DFT results

(110)-oriented CaF2-type NiSi2 surface, 9.6-Å-thick slab
functional: DFT-PBE
surface energy: 1.13 J/m²

(001)-oriented tetragonal ZrGeO4 surface (I41/a), 10.7-Å-thick slab
functional: DFT (LDA)
remark: doubtful: it includes the strain energy of another functional's geometry
surface energy: 1.40 J/m²

(11-20)-oriented hexagonal MoN surface (P63/mmc), 7.1-Å-thick slab
functional: DFT-r2SCAN
surface energy: 2.58 J/m²

InAlAsSb (R3m), (11-20) surface, 4.4 Å film
functional: SevenNet-l3i5 (machine-learned potential)
surface energy: 0.39 J/m²

(100)-oriented rutile CrO2 surface (P42/mnm), 8.9-Å-thick slab
functional: PET-OMat-S (machine-learned potential)
surface energy: 1.21 J/m²

(110)-oriented cubic W surface (Im-3m), 11.3-Å-thick slab
functional: WC
remark: doubtful: it includes the strain energy of another functional's geometry
surface energy: 3.55 J/m²
experimental value: W (Im-3m): mean surface energy 2.9 J/m² (crystal-vapor)

fluorite CdF2 (Fm-3m), (110) surface, 3.8 Å film
functional: r²SCAN+D3(BJ)
surface energy: 0.70 J/m²

(001)-oriented rock salt TiN surface, 19.1-Å-thick slab
functional: DFT-PBEsol
remark: doubtful: it includes the strain energy of another functional's geometry
surface energy: 1.55 J/m²

(10-10)-oriented alpha-BeO surface, 7.0-Å-thick slab
functional: SevenNet-0 (machine-learned potential)
surface energy: 1.21 J/m²

(110)-oriented orthorhombic TiTaSi4 surface (F222), 4.1-Å-thick slab
functional: DFT-PBEsol
surface energy: 2.48 J/m²

(100)-oriented monoclinic Hf3TiNb2N6 surface (C2/m), 6.7-Å-thick slab
functional: RPBE
remark: doubtful: it includes the strain energy of another functional's geometry
surface energy: 1.23 J/m²

(100)-oriented tetragonal LaCu2Si2 surface (I4/mmm), 8.2-Å-thick slab
functional: DFT-r2SCAN
remark: doubtful: it includes the strain energy of another functional's geometry
surface energy: 1.54 J/m²

PtCu4 (R-3m), (10-11) surface, 9.0 Å film
functional: PET-OMat-S (machine-learned potential)
surface energy: 1.63 J/m²

(001)-oriented B1 BaO surface, 8.2-Å-thick slab
functional: WC
remark: doubtful: it includes the strain energy of another functional's geometry
surface energy: 0.41 J/m²

FeNi2Zn (Pmmm), (110) surface, 6.1 Å film
functional: MACE-MPA-0 (machine-learned potential)
surface energy: 1.58 J/m²

(110)-oriented β-LiPb surface (Pm-3m), 7.4-Å-thick slab
functional: PBE+D3
remark: doubtful: it includes the strain energy of another functional's geometry
surface energy: 0.64 J/m²

(111)-oriented L12 NbCo3 surface (Pm-3m), 6.2-Å-thick slab
functional: DFT-PBEsol
surface energy: 3.02 J/m²

(11-20)-oriented theta-TaN surface (P-6m2), 7.3-Å-thick slab
functional: DFT-PBEsol
surface energy: 3.45 J/m²

(0001)-oriented hexagonal Pt2Si3 surface (P63/mmc), 12.0-Å-thick slab
functional: DFT-PBEsol
surface energy: 1.32 J/m²

(110)-oriented zinc blende AlAs surface (F-43m), 6.1-Å-thick slab
functional: DFT (LDA)
remark: doubtful: it includes the strain energy of another functional's geometry
surface energy: 0.95 J/m²

(111)-oriented cubic AcH2 surface (Fm-3m), 10.1-Å-thick slab
functional: r²SCAN+rVV10
remark: doubtful: it includes the strain energy of another functional's geometry
surface energy: 0.74 J/m²

hcp Ni (P63/mmc), (10-10) surface, 8.6 Å film
functional: SevenNet-l3i5 (machine-learned potential)
surface energy: 2.14 J/m²
experimental value: Ni (Fm-3m): mean surface energy 2.28 J/m² (crystal-vapor)

(0001)-oriented rhombohedral InGaO3 surface (R-3), 18.8-Å-thick slab
functional: DFT-PBE
remark: doubtful: it includes the strain energy of another functional's geometry
surface energy: 1.07 J/m²

(11-20)-oriented rhombohedral Ga2PBi surface (R3m), 8.4-Å-thick slab
functional: AM05
remark: doubtful: it includes the strain energy of another functional's geometry
surface energy: 0.35 J/m²

(11-20)-oriented rhombohedral Ti2NP surface (R-3m), 7.9-Å-thick slab
functional: PET-OMAD-S (machine-learned potential)
surface energy: 1.87 J/m²

Ga5As3Sb2 (Cm), (010) surface, 6.3 Å film
functional: PET-MAD-S 1.6 (machine-learned potential)
surface energy: 0.63 J/m²

(11-20)-oriented rhombohedral LuRuS2 surface (R-3m), 3.9-Å-thick slab
functional: DFT-PBE
surface energy: 0.77 J/m²

(001)-oriented face-centered cubic Cd surface, 13.5-Å-thick slab
functional: revPBE+D3(BJ)
surface energy: 1.04 J/m²
experimental value: Cd (phase not stated): mean surface energy 0.675 J/m² (563 to 573 K)

(010)-oriented monoclinic Ag2ZnSnO4 surface (C2/m), 4.8-Å-thick slab
functional: MACE-MPA-0 (machine-learned potential)
surface energy: 0.83 J/m²

LaIrSi3 (I4mm), (100) surface, 4.3 Å film
functional: DFT-PBE
surface energy: 1.30 J/m²

(10-11)-oriented trigonal Fe2Ni surface (P-3m1), 7.9-Å-thick slab
functional: EAM (force field)
surface energy: 1.56 J/m²

(11-20)-oriented trigonal SrBi2O6 surface (P-31m), 5.6-Å-thick slab
functional: PET-OMat-S (machine-learned potential)
surface energy: 0.85 J/m²